TaCo2Al in P4/mmm by r2SCAN → elastic modulus C13 155.0 GPa, elastic modulus C33 343.7 GPa, elastic modulus C44 125.4 GPa, Voigt-Reuss-Hill Poisson ratio ν_VRH 0.296, longitudinal sound speed in the polycrystalline material 5.749 km s⁻¹, transverse acoustic velocity v_T in polycrystalline form 3.093 km s⁻¹
HfNi6Sb in P4/mmm by r2SCAN → calculated bandgap 0.00 eV